Q: What does PET-OMat-S (machine-learned potential) give for monoclinic VPd6Au2 (C2/m, No. 12) ([001]–[010] shear strain: +4.5%)?
A: The energy relative to the unstrained cell is 7.956 meV/atom and the shear stress is 3.645 GPa.

Task: estimate the PET-OMat-S (machine-learned potential) result for orthorhombic Al4NP2Sb (Amm2, No. 38) ([010]–[001] shear strain: +1.5%).
Answer: energy relative to the unstrained cell 0.767 meV/atom and shear stress 0.792 GPa

Q: What does MACE-MPA-0 (machine-learned potential) give for tetragonal TaSbRh6 (P4/mmm, No. 123) (-2.4% uniaxial strain parallel to [110])?
A: The energy relative to the unstrained cell is 9.745 meV/atom and the uniaxial stress, positive in tension is -8.895 GPa.

Task: estimate the PET-MAD-S 1.6 (machine-learned potential) result for tetragonal zirconium monosulfide (P4/nmm, No. 129) ((110) plane strained biaxially by -1.5%) (remark: doubtful: it relaxed to a cell whose proportions differ from the given one's by over 8%).
Answer: energy relative to the unstrained cell 6.348 meV/atom and mean in-plane stress, positive in tension -3.743 GPa

Q: What does MACE-MPA-0 (machine-learned potential) give for tetragonal Nb3MoRu2 (P4/mmm, No. 123) ((001) plane strained biaxially by -2%)?
A: The energy relative to the unstrained cell is 12.98 meV/atom and the mean in-plane stress, positive in tension is -5.912 GPa.

Task: estimate the MACE-MPA-0+D3(BJ) (machine-learned potential) result for stibnite antimony(III) sulfide (biaxially strained by +1.5% in the (100) plane, cell otherwise fixed).
Answer: energy relative to the unstrained cell 2.973 meV/atom and mean in-plane stress, positive in tension 1.258 GPa

Q: What does SevenNet-0 (machine-learned potential) give for monoclinic ordered Si0.5Ge0.3Sn0.2 (Cm, No. 8) (-1.5% uniaxial strain parallel to [001])?
A: The energy relative to the unstrained cell is 1.082 meV/atom and the uniaxial stress, positive in tension is -0.960 GPa.

Task: estimate the MACE-MPA-0 (machine-learned potential) result for delta-Al3Ni2 (P-3m1, No. 164) ([1-100]–[11-20] shear strain: +3%).
Answer: energy relative to the unstrained cell 3.124 meV/atom and shear stress 2.405 GPa

Q: What does GGA-PBEsol give for tetragonal ordered Hg0.4Zn0.6Te (I-4m2, No. 119) ((001) plane strained biaxially by +3%)?
A: The energy relative to the unstrained cell is 8.084 meV/atom and the mean in-plane stress, positive in tension is 1.410 GPa.

Q: What does MACE-MPA-0 (machine-learned potential) give for tetragonal tungsten digermanide (I4/mmm, No. 139) (biaxially strained by +2.4% in the (110) plane, cell otherwise fixed)?
A: The energy relative to the unstrained cell is 21.70 meV/atom and the mean in-plane stress, positive in tension is 8.600 GPa.

Q: What does GAM give for rhombohedral In4Al3NAs6 (R3m, No. 160) ((0001) plane strained biaxially by +4.5%)?
A: The energy relative to the unstrained cell is 33.82 meV/atom and the mean in-plane stress, positive in tension is 4.349 GPa.

Task: estimate the PET-OMat-S+D3(BJ) (machine-learned potential) result for monoclinic scandium oxyfluoride ((001) plane strained biaxially by -1%).
Answer: energy relative to the unstrained cell 2.166 meV/atom and mean in-plane stress, positive in tension -3.038 GPa

Task: estimate the r²SCAN result for YAlGeO5 (Pbam) (+3% biaxial strain in the (010) plane).
Answer: energy relative to the unstrained cell 19.37 meV/atom and mean in-plane stress, positive in tension 9.473 GPa

Task: estimate the SevenNet-0 (machine-learned potential) result for rhombohedral LuGaB2O6 (R-3, No. 148) ((0001) plane strained biaxially by +3%).
Answer: energy relative to the unstrained cell 18.85 meV/atom and mean in-plane stress, positive in tension 9.781 GPa

Task: estimate the rev-vdW-DF2 result for SnTe (Pnma) (+1.8% shear strain between [010] and [001]).
Answer: energy relative to the unstrained cell 1.263 meV/atom and shear stress 0.699 GPa

Q: What does SevenNet-0 (machine-learned potential) give for Y4CoCuS2 (Amm2) (+1.5% biaxial strain in the (001) plane)?
A: The energy relative to the unstrained cell is 3.857 meV/atom and the mean in-plane stress, positive in tension is 1.927 GPa.